Q: What does DFT (PBEsol) give for YSn2 [Cmcm] (-1.2% biaxial strain in the (001) plane)?
A: The N(E) within ~0.2 eV of E_F is 0.432 states/eV per atom, the strain energy is 2.726 meV per atom and the mean in-plane stress σ_∥ (positive = tensile) is -1.403 GPa.

Q: What does DFT (PBEsol) give for EuIrPb [P4/nmm] (at 4 GPa)?
A: The N(E) within ~0.2 eV of E_F is 2.121 states/eV per atom, the spin polarisation near the Fermi level is 72.52 % and the maximum atom-resolved spin moment is 6.478 μ_B.

Q: What does HISS give for AgGa2Mg6 [P-62m]?
A: The N(E) within ~0.2 eV of E_F is 0.311 states/eV per atom, the G_H is 28.46 GPa, the E_Hill is 71.74 GPa, the elastic modulus C11 is 108.2 GPa, the elastic modulus C12 is 25.09 GPa and the elastic modulus C13 is 31.83 GPa.

Q: What does DFT (r2SCAN) give for FeRuPt4Ni4 [P4mm]?
A: The N(E) within ~0.2 eV of E_F is 0.973 states/eV per atom, the spin polarisation near the Fermi level is -42.02 % and the maximum atom-resolved spin moment is 3.114 μ_B.

Q: What does OFR2 give for Cl2F6Fe [R-3] (in the OsCl2F6 lattice) (remark: doubtful: the average over energy may be far from the value at the Fermi level itself, and can even change the other way)?
A: The N(E) within ~0.2 eV of E_F is 0.621 states/eV per atom.

Q: What does DFT-LDA give for Cu2Ta [Fd-3m]?
A: The N(E) within ~0.2 eV of E_F is 1.738 states/eV per atom.

Q: What does DFT (r2SCAN) give for In2NZr6 [P4/mmm] (under uniaxial strain of +1% in the [110] direction, other dimensions fixed)?
A: The N(E) within ~0.2 eV of E_F is 0.940 states/eV per atom, the strain energy is 1.040 meV per atom and the applied uniaxial stress (σ > 0 for tension) is 1.759 GPa.

Q: What does DFT (PBEsol) give for ZrFe5B2 [Immm] (no spin)?
A: The N(E) within ~0.2 eV of E_F is 1.587 states/eV per atom and the relative energy vs. the run started from ferromagnetic order is 170.2 meV per Fe atom.